Al2CS [R3m], biaxially strained by -2% in the (0001) plane
functional: DFT-PBE
cell parameter a: 3.386 Å
unit-cell edge length c: 18.39 Å
ρ: 2.675 g/cm^3
mean distance to the closest neighbouring atom: 2.028 Å
shortest C–neighbor distance in the first coordination shell: 1.910 Å
distance from carbon to the furthest atom in its first coordination sphere: 1.990 Å

ordered Ge0.5SiSn0.5C [P3m1]
functional: DFT-PBEsol
cell parameter a: 3.489 Å
unit-cell edge length c: 8.763 Å
ρ: 4.881 g/cm^3
mean distance to the closest neighbouring atom: 1.995 Å